Simulation summary

Q: What does PBEsol give for Pt3AuB4 (C222) (remark: doubtful: the cell and its end members may not have kept one structure)?
A: The PtB–AuB mixing energy (I4/mmm endmembers as reference) is 38.76 meV atom⁻¹.

Task: estimate the PBEsol result for PtAu3B4 (#21) (remark: doubtful: the cell and its end members may not have kept one structure).
Answer: PtB–AuB mixing energy (I4/mmm endmembers as reference) 29.09 meV atom⁻¹